Calculations on a free-standing (011) slab of polar orthorhombic (Pca21) HfO2 with 8 cation layers (polar axis along c, 1×2 cell, OH⁻ added to the positive face and H⁺ to the negative face, 3 of each per 74 Å² cell) with r2SCAN+rVV10 (remark: not checked against measurements; the bare film is only metastable; it may have no barrier to the lower form; sensitive to the arrangement of H; only metastable) yield a change in ionization potential relative to the bare film (from the bulk VBM, averaged over both surfaces) of 0.47 eV.
With r2SCAN+rVV10, we obtain for a free-standing (011) slab of polar orthorhombic (Pca21) Hf0.5Zr0.5O2 with 8 cation layers (polarized along c, alternating planes of hafnium and zirconium, ion pairs added at 1 per 37 Å², F⁻ on the positive face and H⁺ on the negative face) (remark: not checked against measurements; the bare film is only metastable; sensitive to the arrangement of H) a change in ionization potential relative to the bare film (from the bulk VBM, averaged over both surfaces) of 1.13 eV.
Calculations on a free-standing (111) slab of polar orthorhombic (Pca21) ZrO2 with 5 cation layers (polar c axis, 4 O adsorbed as peroxide per 46 Å² cell on each surface) with one-shot HSE06 on r2SCAN+rVV10 orbitals and geometries (remark: not checked against measurements) yield a change in ionization potential relative to the bare film (from the bulk VBM, averaged over both surfaces) of 0.59 eV.